DFT results

## Ba6Sb2AsSe [P2_1/c, No. 14]
r2SCAN+rVV10 results
4s orbital population per As atom (occupied states): 1.8
arsenic 4s band centre (filled states only, Fermi level at zero): -9.86 eV
4p orbital population per As atom (occupied states): 5.0
arsenic 4p band centre (filled states only, Fermi level at zero): -1.93 eV
4p orbital population per Se atom (occupied states): 5.5
selenium 4p band centre (filled states only, Fermi level at zero): -3.65 eV